First-principles data

Compound	Space group	Theory	Remark	Formation energy per atom [eV/atom]	experiment
CuAu-type copper indium diselenide	-	rSCAN	doubtful: it includes the strain energy of another functional's geometry	-0.55	CuInSe2 (I-42d): formation enthalpy -200 kJ/mol
NbAs	P-6m2	PET-OMat-S (machine-learned potential)	-	-0.66	-